Simulation summary

1. SiGeN2O (P2_1, #4): r2SCAN meta-GGA elastic Debye temperature 654.4 K
2. FePdAs2Se2 (P2_1, #4): DFT (PBEsol) elastic Debye temperature 425.4 K
3. In4N3Br3 (Cm, #8): MACE-MPA-0 (machine-learned potential) elastic Debye temperature 169.9 K
4. Ba4BiAsSb2O12 (I4/mmm): MACE-MPA-0 (machine-learned potential) elastic Debye temperature 396.0 K
5. ordered Sn0.5Si0.5O2 (C222_1, #20): DFT (PBEsol) elastic Debye temperature 264.5 K
6. CuAu-ordered Ga2SbAs (P-4m2): DFT (PBE) elastic Debye temperature 275.4 K
7. CuAu-type In0.5Ga0.5P: PET-MAD-S 1.6+D3(BJ) (machine-learned potential) elastic Debye temperature 346.2 K
8. LiSrAlIn2P4 (P-42m, #111): PET-OMat-S (machine-learned potential) elastic Debye temperature 236.4 K
9. HgPb2Sn (Cm, #8): PET-OMAD-S (machine-learned potential) (remark: doubtful) elastic Debye temperature 85.60 K
10. PdPt3 (Pm-3m, #221): DFT (PBE) elastic Debye temperature 240.8 K
11. Hf2Zr3SiCN3 (Imm2, #44): PET-MAD-S 1.6 (machine-learned potential) elastic Debye temperature 527.2 K
12. ordered CsI0.75Br0.25 (Pm-3m, #221): PET-OMat-S (machine-learned potential) elastic Debye temperature 92.59 K
13. Li3TlTe2Se (P4/mmm, #123): PET-MAD-S 1.6 (machine-learned potential) elastic Debye temperature 194.8 K
14. ordered Al0.5In0.5N (P-4m2, #115): MACE-MPA-0 (machine-learned potential) elastic Debye temperature 519.9 K
15. Bi4SeS3I4 (Pm): PET-MAD-S 1.6 (machine-learned potential) elastic Debye temperature 111.6 K
16. Li2TaNbO6 (R3, #146): MACE-MPA-0 (machine-learned potential) elastic Debye temperature 510.0 K
17. ordered GeTe0.75Se0.25 (R3m, #160): DFT-LDA elastic Debye temperature 257.2 K
18. In6As3Sb2P (P31m, #157): DFT (PBEsol) (remark: doubtful) elastic Debye temperature 213.1 K
19. InAl3N2As2 (Pm, #6): PET-MAD-S 1.6 (machine-learned potential) elastic Debye temperature 422.3 K
20. Li2NbBiO6 (R-3, #148): DFT (PBE) elastic Debye temperature 517.4 K
21. ordered MgAl0.5In0.5 (P2/m, #10): rev-vdW-DF2 elastic Debye temperature 271.4 K
22. Y2ScInN4 (R-3m): DFT (PBE) elastic Debye temperature 564.8 K
23. Ba2TiNbO6 (Fm-3m, #225): MACE-MPA-0 (machine-learned potential) elastic Debye temperature 520.0 K
24. BaSrTiSnO6 (I-4, #82): r2SCAN meta-GGA elastic Debye temperature 568.4 K
25. Mg2SnSiN4 (Pc, #7): SevenNet-0 (machine-learned potential) elastic Debye temperature 597.8 K
26. Cd6Se5S (P31m, #157): PET-OMAD-S (machine-learned potential) elastic Debye temperature 180.2 K
27. InGa2Sb3 (Cm, #8): DFT (PBE) (remark: doubtful: it relaxed to a cell whose proportions differ from the given one's by over 8%) elastic Debye temperature 222.6 K
28. NaLiTaNbO6 (R3, #146): MACE-MPA-0+D3(BJ) (machine-learned potential) elastic Debye temperature 497.4 K
29. GaAlNP (Pmn2_1, #31): PET-OMat-S (machine-learned potential) elastic Debye temperature 530.6 K
30. Mn2V2O7 (manganese pyrovanadate) (C2/m, #12): DFT-LDA elastic Debye temperature 495.8 K
31. Ca3Ag3As2P (P-62m, #189): PET-MAD-S 1.6 (machine-learned potential) elastic Debye temperature 321.9 K
32. ScAl2N3 (Cc, #9): MACE-MPA-0 (machine-learned potential) elastic Debye temperature 709.7 K